Calculations on SrNi2Si (Pmmn, orthorhombic) with r2SCAN meta-GGA yield a highest phonon energy of 49 meV.

Calculations on Li4RhH4 (I4/m, tetragonal) with r2SCAN meta-GGA yield a highest phonon energy of 200 meV.